1. prereaction complex for the ligand exchange MoHCl3(g) + BH3(g) → MoH2Cl2(g) + BH2Cl(g), triplet: ωB97X-D3(BJ) r_Mo–Cl (bond cleaved in the reaction) 2.23 angstrom, Mo–Cl Mayer BO (bond cleaved in the reaction) 1.14, r_B–H (bond cleaved in the reaction) 1.28 angstrom, B–H Mayer BO (bond cleaved in the reaction) 0.64, d(Mo–H) for the bond formed by the reaction 1.92 angstrom, bond order (Mayer) of the Mo–H bond formed on going from reactants to products 0.30
2. single adsorbed tantalum atom on (111)-oriented aluminum strained 3% in biaxial tension: r2SCAN+rVV10 shortest adatom–Al bond length at the saddle point of the hop with the lowest activation energy 2.49 angstrom, adatom z coordinate at the saddle point of the easiest hop, with the clean surface's topmost atom at z = 0 1.69 angstrom, adatom spin moment magnitude (Hirshfeld) at the lowest-barrier hopping saddle point 1.26 Bohr magnetons